1. CuAlTe2 in I-42d, wavelength: 580, thickness: 600, diameter: 10, bias: 0.5, gap: HSE06, bands: semilocal, shift: -0.27: HSE06, with r2SCAN's spin-orbit correction and a shift set by hand (remark: with an input set by hand) computed band gap energy E<sub>g</sub> of the photodiode material 1.85 eV
2. Y<sub>3</sub>GaO<sub>6</sub> in Cmc2<sub>1</sub>: HSE06, with r2SCAN's spin-orbit correction computed band gap energy E<sub>g</sub> of the photodiode material 5.45 eV
3. CdGa<sub>4</sub>Sb<sub>4</sub>Se in R3m: HSE06, with r2SCAN's spin-orbit correction computed band gap energy E<sub>g</sub> of the photodiode material 0.59 eV
4. Bi<sub>2</sub>Se<sub>2</sub>S in Pnma: HSE06, with r2SCAN's spin-orbit correction computed band gap energy E<sub>g</sub> of the photodiode material 1.03 eV
5. BaGa<sub>2</sub>I<sub>6</sub> in R3: HSE06, with r2SCAN's spin-orbit correction computed band gap energy E<sub>g</sub> of the photodiode material 3.35 eV
6. Li<sub>8</sub>TiS<sub>6</sub> in P6<sub>3</sub>cm: HSE06, without spin-orbit coupling computed band gap energy E<sub>g</sub> of the photodiode material 3.48 eV
7. chalcopyrite AIS: HSE06, with r2SCAN's spin-orbit correction computed band gap energy E<sub>g</sub> of the photodiode material 1.47 eV
8. YGaN<sub>2</sub> in Pna2<sub>1</sub>: HSE06, with r2SCAN's spin-orbit correction computed band gap energy E<sub>g</sub> of the photodiode material 3.61 eV
9. NaCd2InS4 in Pmn21, wavelength: 213, thickness: 1000, diameter: 30, bias: 2, gap: HSE06, bands: semilocal: HSE06, with r2SCAN's spin-orbit correction computed band gap energy E<sub>g</sub> of the photodiode material 2.61 eV
10. LaPtBr in P-3m1, wavelength: 530, thickness: 600, diameter: 10, bias: 0.5, gap: HSE06, bands: hse06: HSE06, with r2SCAN's spin-orbit correction computed band gap energy E<sub>g</sub> of the photodiode material 1.48 eV
11. Ba<sub>2</sub>MgO<sub>3</sub> in C2/c: HSE06, with r2SCAN's spin-orbit correction computed band gap energy E<sub>g</sub> of the photodiode material 5.09 eV
12. zinc carbodiimide in I-42d: HSE06, without spin-orbit coupling computed band gap energy E<sub>g</sub> of the photodiode material 4.90 eV